Calculated properties

According to r²SCANh, LiLa$_{7}$Ta$_{7}$IO$_{32}$ in P1, #1 has a density of 7.37 g/cm³ and an energy relative to competing phases of 23 meV atom⁻¹.